DFT results

At the HSE level, K3Lu(PO4)2 (space group #147) shows a theoretical band gap E_g of 6.9 eV.

At the HSE level, CsSnVBr6 (space group #149) shows a theoretical band gap E_g of 1.0 eV.

According to HSE, MgCo2V2O8 (space group #6) has a theoretical band gap E_g of 3.6 eV.

At the r²SCAN level, TbNi4B (space group #191) (remark: 4f levels left out) shows a theoretical band gap E_g of 0.0 eV.

According to r²SCAN, Sr2NiRh3Ga4 (space group P-4m2) has a theoretical band gap E_g of 0.0 eV.

At the HSE level, WNiRh6 (space group #12) shows a theoretical band gap E_g of 0.0 eV.

At the r²SCAN+U+rVV10 level, TlHgCoCl5 (space group #15) shows a theoretical band gap E_g of 2.3 eV.

According to HSE, CrF3 (space group #62) has a theoretical band gap E_g of 5.2 eV.